DFT results

Hf<sub>2</sub>V<sub>3</sub>Ni [R-3m, no. 166]
functional: PBEsol + spin-orbit coupling
superconducting temperature at other mu star (0.10): 3.1 K
superconducting temperature at other mu star (0.16): 1.1 K

Y<sub>4</sub>AsP<sub>2</sub>S [P2/m, no. 10]
functional: r²SCAN
superconducting temperature at other mu star (0.10): 0.00 K
superconducting temperature at other mu star (0.16): 0.00 K

YPd<sub>2</sub>Sn [Fm-3m, no. 225]
functional: PBEsol + spin-orbit coupling
superconducting temperature at other mu star (0.10): 6.0 K
superconducting temperature at other mu star (0.16): 4.6 K

hexagonal Mg<sub>2</sub>Ni
functional: r²SCAN
superconducting temperature at other mu star (0.10): 0.00 K
superconducting temperature at other mu star (0.16): 0.00 K